Computed values

DFT (LDA) gives Pca2₁ ZrO2 with Si on 12.5% of cation sites, the dopants filling neighbouring cation planes one after another along a (σ = 0, Zr28Si4O64 simulation cell, monodomain, direction 1 = longest axis, direction 3 = +P defined from the fluorite structure) (remark: not checked against measurements) an e31 of 0.61 C/m2, an e32 of -1.74 C/m2, an e15 of 0.14 C/m2 and an e24 of 1.15 C/m2.